Simulation summary

* Ga3AlAs2Bi2 [P3m1, no. 156]: r²SCAN (remark: without LO-TO splitting) maximum zone-center phonon frequency (no LO-TO splitting) 342 cm^-1
* LaHgAsO [P4/nmm, no. 129]: SevenNet-0 (machine-learned potential) (remark: without LO-TO splitting) maximum zone-center phonon frequency (no LO-TO splitting) 390 cm^-1
* VMoC2 [R3m, no. 160]: SevenNet-0 (machine-learned potential) (remark: without LO-TO splitting) maximum zone-center phonon frequency (no LO-TO splitting) 630 cm^-1
* CsSbCl6 [R-3], +1.2% biaxial strain in the (0001) plane: r2SCAN+D3(BJ)-ATM (remark: without LO-TO splitting) maximum zone-center phonon frequency (no LO-TO splitting) 324 cm^-1